Computed values

HSE06 hybrid DFT predicts that the (Ge$_{\mathrm{Al}}$–S$_{\mathrm{N}}$) defect complex in wurtzite AlN (P6$_{3}$mc, #186) (charge -1, spin 1/2, about Cs symmetry, nucleus: Al with 4 N at 1.86 to 1.91 Å, 4.79 Å from the atom with the most spin, mean of 3 alike) (remark: the isotropic part lacks core polarization) has a ²⁷Al isotropic hyperfine coupling constant of 13.8 MHz and an axial part b of the aluminum-27 hyperfine interaction (A∥ = A$_{iso}$ + 2b) of 0.84 MHz. r2SCAN on HSE06 geometries gives the (Ca$_{\mathrm{Al}}$–N$_{\mathrm{O}}$) defect complex in α-Al$_{2}$O$_{3}$ (R$\bar{3}$c, #167) (charge +1, spin 1/2, about C1 symmetry, nucleus: Al with 6 O at 1.80 to 2.03 Å, 3.47 Å from the atom with the most spin) (remark: this charge is never the stable one; the isotropic part lacks core polarization) a ²⁷Al isotropic hyperfine coupling constant of -5.08 MHz and an axial part b of the aluminum-27 hyperfine interaction (A∥ = A$_{iso}$ + 2b) of 1.19 MHz.